formula; space group; system; method; remark; result
TlH2N; P2_1/m; under biaxial strain of +1.5% in the (001) plane; r2SCAN-L; doubtful: a label or description may not fit the structure that was computed; me* 0.36 m0
IrKS2; R-3m; -; LDA; -; atomic volume 19.0 Å3/atom